First-principles data

PET-OMat-S (machine-learned potential) predicts that Ga2InN7Sc2Y2 (space group #44) (remark: doubtful: the cell and its end members may not have kept one structure) has an energy of mixing from Y2Sc2In3N7 and Y2Sc2Ga3N7 in the Imm2 structure of 3.374 meV/atom.